[DFT (r2SCAN)] tetragonal PbSe2 [I4/mcm], S_{Se}, site fraction 1/16: substitutional energy = 0.04 eV
[DFT (PBEsol)] tetragonal Ba2Se3 (110) surface [I41md], thickness t = 8.6 Å: E_vac − E_CBM = 3.06 eV
[DFT (r2SCAN)] tetragonal Ag5InSn [P4/mmm], Ga_{Sn}, site fraction 1/4 (remark: doubtful): density of states N(E) averaged over approximately EF ± 0.4 eV = 0.364 states/eV per atom
[DFT (PBEsol)] tetragonal CdZn4S3Se2 (100) surface [I-4m2], thickness t = 5.9 Å: E_vac − E_CBM = 3.83 eV
[DFT (r2SCAN)] tetragonal CsCuCoS2 (100) surface [I-4m2], thickness t = 5.7 Å (remark: doubtful: it includes the strain energy of another functional's geometry): specific surface energy = 0.50 J m⁻²
[hybrid DFT (HSE06)] SnZnSeTe, Sn_{Zn}^0 in a sheet, 36-atom supercell, elemental reference states (remark: doubtful: it includes the strain energy of another functional's geometry): defect formation enthalpy ΔHf = 1.15 eV
[DFT (r2SCAN)] tetragonal LaNiGeN (100) surface [P4/nmm], thickness t = 5.7 Å: density of states N(E) averaged over approximately EF ± 0.2 eV = 0.475 states/eV per atom
[hybrid DFT (HSE06)] hexagonal SrIr6SiAs3 [P-6m2], V_{Ir}^0 (10-fold site), 33-atom supercell, elemental reference states (remark: doubtful: it includes the strain energy of another functional's geometry): defect formation enthalpy ΔHf = 0.93 eV
[DFT (PBEsol)] TaRuCoGa [F-43m]: mean atomic volume = 13.7 Å3/atom
[PBEsol+DMFT] Nb4V2CN5 [P3m1], neutral C vacancy, 48-atom cell: maximum dynamically screened moment of a d shell in the paramagnetic state = 0.178 μ_B, largest instantaneous d-shell moment m_inst = 1.720 μ_B
[MACE-MPA-0 (machine-learned potential)] tetragonal FeRhCu2 [I-4m2]: enthalpy of formation = 0.02 eV per atom
[SCAN+rVV10] orthorhombic Sc3P [Pnma]: theoretical bandgap = 0.00 eV
[DFT (PBEsol)] β-PbO2 (100) surface [P42/mnm], thickness t = 10.0 Å: E_vac − E_CBM = 7.26 eV
[HSEsol] TiAl6 [C2/m], (100) surface, 9.5 Å film: density of states N(E) averaged over approximately EF ± 0.2 eV = 0.430 states/eV per atom
[DFT (PBEsol)] cubic AgF3 [Im-3], Cu_{i}^0, 32-site supercell, μ_F at the F-rich limit: defect formation enthalpy ΔHf = -2.51 eV
[PBEsol+D3(BJ)-ATM] tetragonal U2Pt2In (100) surface [P4/mbm], thickness t = 7.7 Å (remark: not the ground state): specific surface energy = 2.47 J m⁻²
[hybrid DFT (HSE06)] α-B [R-3m], Be_{B} (6-fold site), site fraction 1/48: theoretical maximum bandgap in the neighbourhood of the Fermi energy = 1.048 eV, theoretical energy of the lowest unoccupied state relative to the highest occupied state = 0.519 eV, total magnetic moment per cell = 1 μ_B, largest atomic spin magnetic moment = 0.251 μ_B; vs experimental value: undoped B (phase not stated): band gap 1.55 eV (298 K)
[hybrid DFT (HSE06)] TlIn4I5 [R-3m]: theoretical maximum bandgap in the neighbourhood of the Fermi energy = 1.884 eV, theoretical energy of the lowest unoccupied state relative to the highest occupied state = 1.884 eV
[r2SCAN+rVV10] KNa2P [Pmmn] (remark: doubtful): harmonic mean of the directional hole effective masses = 0.465 m₀
[GAM] monoclinic ordered Sn0.25Si0.75 [Pm], V_{Si}^0 (site 2 of 9), supercell size: 24 atoms: density of states N(E) averaged over approximately EF ± 0.4 eV = 0.188 states/eV per atom
[BEEF-vdW] La2PdAu3Ge4 [P4mm], Pt substituting for Au (5-fold site), 1 in 12: density of states N(E) averaged over approximately EF ± 0.4 eV = 0.411 states/eV per atom
[r2SCAN+D3(BJ)-ATM] monoclinic HfVS2Se2 [Cm], two-dimensional structure, layer count 1: enthalpy of formation = -1.23 eV per atom
[hybrid DFT (HSE06)] hexagonal Zr4SnPN2 [P-6m2], V_{Sn}^0, 32-atom supercell, elemental reference states (remark: doubtful: it includes the strain energy of another functional's geometry): defect formation enthalpy ΔHf = 2.28 eV
[DFT (r2SCAN)] IrSn2Pb2 [Pnc2]: theoretical density = 11.13 g/cm³, mean nearest-neighbour distance = 2.804 Å, unit cell dimension a = 5.894 Å, unit-cell parameter b = 6.546 Å, lattice parameter c = 6.526 Å, mean nearest-neighbour (NN) distance of tin for a coordination number of 2 = 2.747 Å